First-principles data

1. Zn3LaSi (Fmm2, #42): AM05 density of states within about 0.4 eV of the Fermi energy 0.299 states/eV per atom